First-principles data

| crystal | symmetry | case | functional | calculated energy band gap [eV] |
|---|---|---|---|---|
| Hf2ZrSn2Se10 | P-3m1 | -1% biaxial strain in the (0001) plane | rev-vdW-DF2 | 0.2 |
| NpTeO5 | - | two-dimensional (2D) nanosheet | HSE | 3.4 |